Computed values

Formula, System, Theory, Remark, QTAIM charge of W at the equilibrium position [e], Bader atomic volume of W in the relaxed resting position [Å3], "W magmom, relaxed site [Bohr magnetons]", Shortest interatomic distance from W after relaxation [Å]
interstitially incorporated W in amorphous Ru50Ta50, "geometry-optimized from the largest cavities, site average", r2SCAN, a learned potential made the glass, -0.04, 16.5, 0.0, 2.46